DFT results

Calculations on CrP4O12 (C2/c) with r2SCAN+U yield a calculated minimum direct band gap of 0.20 eV.
Calculations on vanadium(III) oxyfluoride (VOF) (P21/c) with r2SCAN+U yield an electron effective mass m* of 9.30 m_0.
Calculations on Ra2PtCmO6 (Fm-3m) with DFT-r2SCAN yield a M_tot of 6 μB per formula unit, a net magnetization of 0.45 T and a degree of spin polarisation at the Fermi energy of 100 %.
Calculations on intermetallic Au2Ga2Sn (P63/mmc) with DFT-r2SCAN yield a C_abs/V of a small sphere in water (400–700 nm) of 8.3 μm²/μm³ and a C_abs/V of a small sphere in water (700–1350 nm) of 3.0 μm²/μm³.